{"compound": "CsCl-type NiAl(110) with 6.9 B/nm² at its interface with another CsCl-type NiAl(110)", "system": "bottom-up layer sequence, 0° between close-packed rows", "method": "PBEsol + Landauer transport", "remark": "the same calculation in r2SCAN missed its lab check on sharp joins of pure metals; an idealized interface; a lower structure may exist", "resistance–area product (RA) [fΩ m²]": 0.655, "mean electron reflection probability [%]": 40.3, "Landauer–Büttiker conductance per unit area [×10¹⁵ S/m²]": 0.6155}
{"compound": "amorphous In-Zn oxide (In:Zn = 5:1)", "system": "In atom (neighbours O at 1.97, 2.00, 2.03 and 2.22 Å; nearest metal In at 3.00 Å; 2.42 Å from the defect) at an O vacancy (charge +2; the missing O was bonded to 1 In and 2 Zn; nearest metals In at 2.4 Å, Zn at 2.4 Å, Zn at 2.7 Å, In at 3.6 Å and In at 3.7 Å)", "method": "HSE06 on r2SCAN geometries", "remark": "such values missed their lab check, which had only other elements; a learned potential made the glass", "QCC C_Q for In-115 [MHz]": 528, "EFG tensor asymmetry": 0.71}
{"compound": "gas-phase reaction Si(NHMe)(OMe)3 → SiH(OMe)3 + HN=CH2", "method": "transition-state theory on ωB97M-V//PBE0-D3(BJ)", "remark": "not checked against measurements", "common logarithm of the unimolecular rate coefficient in the high-pressure limit (s⁻¹), 200 °C": -24.8, "common logarithm of the unimolecular rate coefficient in the high-pressure limit (s⁻¹), 300 °C": -18.3, "common logarithm of the unimolecular rate coefficient in the high-pressure limit (s⁻¹), 400 °C": -13.7}
{"compound": "W", "space_group": "Im-3m", "system": "interstitial B at the 1/2⟨111⟩ 71° mixed dislocation, Burgers vector 1/2⟨111⟩, line along ⟨111⟩, glide plane (110), one defect per 8.2 Å of line", "method": "RPBE on PBEsol geometries", "remark": "the same calculation in r2SCAN missed its lab check", "E_b to the dislocation, positive if attractive [eV]": 2.67}
{"compound": "3-layer stack of WSi2N4 in AbBcBbA BcCaCcB AbBcBbA stacking", "system": "stacking written from the bottom layer up, anion sites capitalized", "method": "LDA", "remark": "not checked against measurements", "VBM relative to the vacuum level above [eV]": -5.324, "energy of the conduction band bottom with the top-side vacuum level set to zero [eV]": -3.418}
{"compound": "w-Al0.75Sc0.25N with 2.08% P on the anion sublattice", "system": "zero stress, one Al36Sc12PN47 special quasirandom structure (SQS)", "method": "LDA", "remark": "the same calculation in r2SCAN+rVV10 missed its lab check", "kt2 (electromechanical coupling) [%]": 18.1}
{"compound": "N2H4 + F → NH2NH + HF reaction with all species adsorbed on Rh(111)", "method": "rev-vdW-DF2", "d(N–H) at the transition state for the bond being cleaved [angstrom]": 1.70, "forming H-F bond distance at the TS [angstrom]": 0.98, "ν‡ (magnitude of the imaginary frequency, fixed slab) [cm⁻¹]": 127, "net atomic Bader charges summed over the adsorbate in the transition state [e]": -0.26, "zero-point energy correction to the forward activation energy [eV]": -0.06}
{"compound": "N(CH3)2(ads) on θ-phase CuAl2(001), Al termination", "system": "1.46 nm² of surface per periodic cell", "method": "rev-vdW-DF2", "work function at an adsorbate density of 0.7 nm⁻² [eV]": 3.62, "mean Bader charge per adsorbate at 0.7 per nm² [e]": -0.94, "work function at an adsorbate density of 1.4 nm⁻² [eV]": 3.34, "mean Bader charge per adsorbate at 1.4 per nm² [e]": -0.93, "work function at an adsorbate density of 2.1 nm⁻² [eV]": 3.03, "mean Bader charge per adsorbate at 2.1 per nm² [e]": -0.95}